Calculated properties

Q: What does BLYP give for layered LiCoO2 (R-3m)?
A: The ω_max(Γ) with LO-TO splitting is 601 1/cm.

Q: What does PBE+D3 give for fluorite calcium difluoride?
A: The ω_max(Γ) with LO-TO splitting is 459 1/cm and the longitudinal-optical (LO) phonon frequency at the Brillouin zone center is 459 1/cm.
As measured, CaF2 (Fm-3m) has a zone-centre LO phonon of 463 cm⁻¹ (infrared absorption).

Q: What does vdW-DF2 give for NaCl-type ytterbium(II) sulfide (remark: the same as without the splitting, since it is a metal in vdW-DF2)?
A: The ω_max(Γ) with LO-TO splitting is 185 1/cm.
As measured, it has a zone-centre LO phonon of 276 cm⁻¹ (77 K, IR).

Task: estimate the r2SCAN+rVV10 result for cubic strontium titanium oxide.
Answer: ω_max(Γ) with LO-TO splitting 785 1/cm

Task: estimate the DFT (r2SCAN) result for elemental silicon.
Answer: ω_max(Γ) with LO-TO splitting 519 1/cm
In experiments on Si (Fd-3m), the zone-centre LO phonon is 520 cm⁻¹ (single crystal, wafer substrate, Raman).

Task: estimate the revPBE result for hexagonal magnesium diboride (remark: the same as without the splitting, since it is a metal in revPBE).
Answer: ω_max(Γ) with LO-TO splitting 679 1/cm

Task: estimate the DFT-PBE result for α-chromic oxide.
Answer: ω_max(Γ) with LO-TO splitting 643 1/cm

Task: estimate the B3LYP result for zinc-blende ZnS (F-43m).
Answer: ω_max(Γ) with LO-TO splitting 334 1/cm and longitudinal-optical (LO) phonon frequency at the Brillouin zone center 334 1/cm
Measurements on ZnS (F-43m) find a zone-centre LO phonon of 352 cm⁻¹ (β).

Q: What does DFT-PBE give for Ti3AlC2 (P63/mmc) (remark: the same as without the splitting, since it is a metal in PBE)?
A: The ω_max(Γ) with LO-TO splitting is 654 1/cm.

Task: estimate the BLYP result for orthorhombic tritantalum pentanitride (Cmcm).
Answer: ω_max(Γ) with LO-TO splitting 897 1/cm

Task: estimate the r2SCAN+D3 result for cubic potassium tantalum oxide.
Answer: ω_max(Γ) with LO-TO splitting 808 1/cm

Q: What does r2SCAN+D3 give for K3YF6 (P21/c)?
A: The ω_max(Γ) with LO-TO splitting is 475 1/cm.

Q: What does r2SCAN+rVV10 give for alpha-caesium chloride?
A: The ω_max(Γ) with LO-TO splitting is 165 1/cm and the longitudinal-optical (LO) phonon frequency at the Brillouin zone center is 165 1/cm.
As measured, it has a zone-centre LO phonon of 165 cm⁻¹ (CsCl type, infrared reflectivity oscillator fit).

Q: What does B3LYP give for tetragonal calcium wolframate (I4_1/a)?
A: The ω_max(Γ) with LO-TO splitting is 926 1/cm.

Task: estimate the r2SCAN+D3 result for wurtzite cadmium(II) sulfide.
Answer: ω_max(Γ) with LO-TO splitting 301 1/cm
When it is measured, the zone-centre LO phonon is 305 cm⁻¹ (wurtzite, A1, approximate).

Task: estimate the r2SCAN+D4 result for 1T-zirconium disulphide.
Answer: ω_max(Γ) with LO-TO splitting 349 1/cm